crystal & case & theory & remark & result \\
\hline
H-terminated In₀.₂₅Ga₀.₇₅N(0001) apart from the reaction site & reaction Mg(C5H5)2(g) + NH2* → NH(MgC5H5)* + C5H6(g) (exchange with a surface group; the two bonds swap partners) at a surface Ga atom, H on three top atoms in four, a neighbouring Ga bears H, 1.11 nm² cell & HSE06-D3(BJ)//r2SCAN+rVV10 & not checked against measurements; one random arrangement of the alloy & reaction energy with both reactants and products at infinite separation -0.10 eV; reaction energy excluding product desorption (separated reactants to adsorbed products) -1.14 eV; desorption energy of the gas-phase product 1.04 eV \\
the gas-phase dissociative ionization e⁻ + ZrPhCl3 → ZrCl3⁺ + Ph + 2 e⁻ & - & B2GP-PLYP-D3(BJ)//ωB97X-D3(BJ) & not checked against measurements & 0 K thermochemical limit for the reaction 11.42 eV \\
gas-phase electron-impact dissociative ionization e + PtI₂ → PtI⁺ + I + 2e & - & r2SCAN-D4//ωB97X-D3(BJ) & not checked against measurements; includes a large, rough spin-orbit shift & 0 K thermochemical limit for the reaction 11.72 eV \\
a-HfO₂ (6.7 OH/nm²) & MoCl5 adsorbed on a full inhibitor layer of acetic acid (bound by AcOH + OH* → C2H3O2* + H2O; 6.7 per nm²), less one molecule per cell,, 1.19 nm² cell & rev-vdW-DF2//r2SCAN+rVV10 & not checked against measurements; includes a rearrangement of the surface; one patch of a glass that a learned potential made & energy of molecular adsorption, with negative values meaning bound -1.21 eV \\
P_Se in free-standing puckered monolayer GeSe & - & rev-vdW-DF2 & a carrier spreads over the cell; a lower bound, as the guest's own compounds aren't counted; not checked against measurements & zero-charge formation energy under germanium-rich conditions, with phosphorus from black phosphorus 0.92 eV; zero-charge formation energy under selenium-rich conditions, with phosphorus from black phosphorus 1.22 eV \\
gas-phase silylation Co(tmeda)Cl2 + Si2H6 → Co(tmeda)(SiH3)Cl + SiH3Cl & tmeda: tetramethylethylenediamine & PW6B95-D3(BJ)//ωB97X-D3(BJ) & not checked against measurements & molar reaction enthalpy Δ_rH at T = 298 K 62.6 kJ/mol \\
Sn at the Cu(111)/TiN(111) coincidence interface with N-terminated TiN & one solute atom per 0.66 nm², matched at 4:3 surface cells, rotated by 30°, TiN strained by -2.4% and -2.4% & DFT-r2SCAN & this method missed its lab check; an idealized interface, with no sites tried inside the TiN & change in ideal work of separation per segregant atom, Rice-Wang thermodynamic model, segregant on the Cu fracture surface (negative if embrittling) -1.58 eV; change in work of separation per area for cleavage that leaves the solute on copper -0.38 J m-2 \\
N₂H₄* → NH₂NH* + H* on Mo(110) already carrying 12.5 × 10¹⁴ NH/cm² & 1.12 nm² cell & harmonic transition-state theory on RPBE//rev-vdW-DF2 & the barrier may be too high, as the path starts above the reactants' lowest state & 300 °C reverse rate constant per site at unit coverages, log10(k/s⁻¹) -1.2 \\